Simulation summary

PET-OMat-S (machine-learned potential) run on rhombohedral Ag3 Au3 In1 Pd3 Sn5 (R3) (remark: doubtful: the cell and its end members may not have kept one structure) finished: ΔE_mix vs. P3m1 PdAuAgSn2 and P3m1 PdAuAgIn2 = 1.716 meV atom⁻¹
HISS run on rhombohedral Ag3 Au3 In4 Pd3 Sn2 (R3) (remark: doubtful: the cell and its end members may not have kept one structure) finished: ΔE_mix vs. P3m1 PdAuAgSn2 and P3m1 PdAuAgIn2 = -23.38 meV atom⁻¹